DFT results

Bi₂BaCsO₆ (Fm3̄m) by r2SCAN+rVV10 → B_0 124 GPa
beryllium dichloride (BeCl₂) (P4₂/nmc) by r2SCAN+rVV10 → B_0 19 GPa
SnPtO₄ (C2/m) by r²SCAN → B_0 99 GPa
lead nickelate (PbNiO₃) (R3̄) by r2SCAN+U → B_0 157 GPa